{"compound": "cubic InLi2Pb", "space_group": "Fm-3m", "method": "PBEsol", "remark": "doubtful", "mean Fermi speed [10⁵ m/s]": 11.60}
{"compound": "BaSi", "space_group": "Cmcm", "system": "on the lattice of BaGe", "method": "LDA", "remark": "doubtful", "mean Fermi speed [10⁵ m/s]": 2.779}
{"compound": "Heusler FeCo2Ge", "space_group": "Fm-3m", "system": "at 5 GPa", "method": "LDA", "mean Fermi speed [10⁵ m/s]": 2.400, "maximum local spin moment [Bohr magnetons]": 2.713}
{"compound": "rhombohedral BiCdGeP", "space_group": "R3m", "method": "rev-vdW-DF2", "mean Fermi speed [10⁵ m/s]": 8.466}
{"compound": "cubic Co3Ir", "space_group": "Pm-3m", "system": "constrained to the TaCo3 lattice", "method": "PBE", "remark": "doubtful", "mean Fermi speed [10⁵ m/s]": 2.874}
{"compound": "cubic In2Sn", "space_group": "Fm-3m", "system": "constrained to the Mg2Sn lattice", "method": "PBEsol", "mean Fermi speed [10⁵ m/s]": 9.960, "intraband plasma frequency ωp (isotropic average) [eV]": 5.684, "orientationally averaged ρλ figure of merit [10⁻¹⁶ Ω m²]": 18.99}
{"compound": "TiNbRu2", "space_group": "Fm-3m", "method": "PBE", "mean Fermi speed [10⁵ m/s]": 3.280}
{"compound": "orthorhombic La3Sc", "space_group": "Imm2", "method": "PBEsol", "mean Fermi speed [10⁵ m/s]": 2.159}